First-principles data

Compound & System & Theory & Remark & Relative energy of the transition state, referenced to the neutral site plus a free H atom [eV] & Final-state energy referenced to the neutral site and a free hydrogen atom [eV] \\
\hline
O vacancy defect near the polar-face SiO2/4H-SiC interface, model no. 4 & 3.3 Å into the amorphous SiO2 from interface 1, the Si face, (0001), of 4H-SiC against SiO2, total charge 0, reaction: Si-Si + a free H atom → Si• + H-Si, or a bridge of H & HSE & one path at one site in one model; may include a change elsewhere in the stack; not checked against measurements & 0.06 & -2.20 \\